Ba2GdO4 (#139) by r²SCAN -> Curie temperature T_C 249 K, molecular-field ordering temperature 315 K, paramagnetic Curie temperature θ_p 315 K
InTe8Ti4 (#166) by r²SCAN -> Curie temperature T_C 46 K, molecular-field ordering temperature 69 K, paramagnetic Curie temperature θ_p 69 K
AlAuNb6 (#200) by r²SCAN -> Curie temperature T_C 60 K, molecular-field ordering temperature 68 K, paramagnetic Curie temperature θ_p 68 K, width of the magnon spectrum 159 meV
CoNi2Sb (#123) by r²SCAN -> Curie temperature T_C 307 K, molecular-field ordering temperature 335 K, paramagnetic Curie temperature θ_p 335 K
Ca7Mn7O24SrTi (#160) by r²SCAN -> Curie temperature T_C 129 K, molecular-field ordering temperature 253 K, width of the magnon spectrum 56 meV, quadratic spin-wave dispersion coefficient 317 meV Å², exchange stiffness parameter 0.90 pJ/m
O4RuTa (#109) by r²SCAN -> Curie temperature T_C 61 K, molecular-field ordering temperature 107 K, paramagnetic Curie temperature θ_p 107 K, width of the magnon spectrum 111 meV, quadratic spin-wave dispersion coefficient 89 meV Å², exchange stiffness parameter 0.53 pJ/m
Co7Hf4Si6 (#229) by r²SCAN -> Curie temperature T_C 32 K, molecular-field ordering temperature 35 K, paramagnetic Curie temperature θ_p 35 K, width of the magnon spectrum 25 meV
MnSc6Sn2 (#189) by r²SCAN -> Curie temperature T_C 683 K, molecular-field ordering temperature 880 K, paramagnetic Curie temperature θ_p 880 K, width of the magnon spectrum 203 meV
Ta4FePt (P4/mcc) by r²SCAN -> Curie temperature T_C 202 K
AlFe5Zr4 (#123) by r²SCAN -> Curie temperature T_C 621 K, molecular-field ordering temperature 794 K, paramagnetic Curie temperature θ_p 561 K, width of the magnon spectrum 432 meV
Al3MnNb12 (#47) by r²SCAN -> Curie temperature T_C 459 K, molecular-field ordering temperature 578 K, paramagnetic Curie temperature θ_p 578 K, width of the magnon spectrum 132 meV
HfMn5V4 (#123) by r²SCAN (remark: may be wrong, to judge by measurements) -> Curie temperature T_C 2660 K, molecular-field ordering temperature 3710 K, paramagnetic Curie temperature θ_p -5960 K, width of the magnon spectrum 872 meV, quadratic spin-wave dispersion coefficient 5600 meV Å², exchange stiffness parameter 55 pJ/m